Computed values

We ran DFT-r2SCAN on LiOH [P4/nmm, No. 129] and found that its hole effective mass (harmonic mean over directions) is 1.828 m_0.